First-principles data

| crystal | symmetry | theory | remark | formation energy [eV per atom] |
|---|---|---|---|---|
| Hf<sub>4</sub>TeS<sub>3</sub>H<sub>4</sub>Br<sub>4</sub> | R3m | optPBE-vdW | - | -1.27 |
| NbPd2Al3 | P4/mmm | r2SCAN+SOC | doubtful: it includes the strain energy of another functional's geometry | -0.73 |
| Hf<sub>5</sub>NbRh<sub>4</sub> | P4/mmm | HSE06 hybrid DFT | doubtful: it includes the strain energy of another functional's geometry | -0.81 |
| AsS2 | P21 | PET-OMat-S+D3(BJ) (machine-learned potential) | - | -0.20 |
| Ta<sub>3</sub>NbRu<sub>2</sub> | Amm2 | DFT-LDA | - | -0.25 |
| ScCo4Sn2Ge4 | I-42m | HSE06 hybrid DFT | doubtful: it includes the strain energy of another functional's geometry | -0.09 |
| Cu<sub>2</sub>Ga<sub>2</sub>Se<sub>3</sub>Te | C2 | BLYP | doubtful: it includes the strain energy of another functional's geometry | -0.42 |
| Sr2HgAsSb | Cmc21 | r2SCAN+D3(BJ) | - | -1.03 |
| Cd<sub>4</sub>SeS<sub>2</sub>Te | Cm | PET-OMAD-S+D3(BJ) (machine-learned potential) | - | -0.50 |
| Pd<sub>7</sub>Cu<sub>4</sub>In | P-1 | optPBE-vdW | doubtful: it includes the strain energy of another functional's geometry | -0.17 |
| BaSrRhGe | R3m | GGA-PBEsol | - | -0.52 |
| Al<sub>3</sub>GaTe<sub>10</sub> | Cm | TM | doubtful: it includes the strain energy of another functional's geometry | -0.28 |